Cd3Si6P8 (P4332) by r2SCAN+rVV10 → E_form -0.21 eV per atom
ordered Ba0.8Sr0.2O (I4/mmm) by a learned potential, harmonic, on a structure that the potential relaxed and DFT didn't → lowest zone-center optical phonon frequency (MLIP, imaginary shown as negative) 52 1/cm, highest Γ-point phonon frequency without LO-TO splitting (machine-learning potential) 432 1/cm, phonon ω_min over cell-doubling q (ML potential, < 0 if imaginary) 29 1/cm, largest imaginary phonon frequency from a machine-learning potential (given as negative, 0 if none) 0 1/cm, highest phonon wavenumber calculated with a machine-learning force field 486 1/cm, average phonon frequency from a machine-learning interatomic potential 179 1/cm